First-principles data

* strontium scandate [Fd-3m], V_Sc×, 56-site supercell: PBEsol average outward breathing displacement of the defect's nearest neighbours 0.407 angstrom, maximum change in position of a host atom 0.437 angstrom
* ordered ZrW₀.₅Mo₀.₅C₂ [P2/m], W_Mo×, 32-site supercell: r²SCAN average outward breathing displacement of the defect's nearest neighbours -0.021 angstrom, maximum change in position of a host atom 0.036 angstrom
* ScHfTaO₆ [P4₂nm], V_Ta×, 36-site supercell: r²SCAN average outward breathing displacement of the defect's nearest neighbours 0.269 angstrom, maximum change in position of a host atom 0.853 angstrom
* double perovskite Ca₂FeOsO₆, Os_Fe×, 40-site supercell: r²SCAN (remark: doubtful) average outward breathing displacement of the defect's nearest neighbours -0.016 angstrom, maximum change in position of a host atom 0.083 angstrom
* TaRuPtPd [Pmmm], neutral Ru-on-Ta antisite, 32-atom cell: r²SCAN average outward breathing displacement of the defect's nearest neighbours -0.011 angstrom, maximum change in position of a host atom 0.029 angstrom
* La₆AsP₂Se₃ [C2/m], P_Se× (site 1 of 2), 36-site supercell: r²SCAN average outward breathing displacement of the defect's nearest neighbours -0.084 angstrom, maximum change in position of a host atom 0.089 angstrom
* CsLiSeO₄ [F-43m], V_Se×, 56-site supercell: r²SCAN (remark: doubtful: the cell's symmetry or starting geometry may have kept it from a lower structure) average outward breathing displacement of the defect's nearest neighbours -0.352 angstrom, maximum change in position of a host atom 0.352 angstrom
* IrCo₆Pt [Pmmm], V_Pt×, 32-site supercell: PBEsol average outward breathing displacement of the defect's nearest neighbours -0.050 angstrom, maximum change in position of a host atom 0.123 angstrom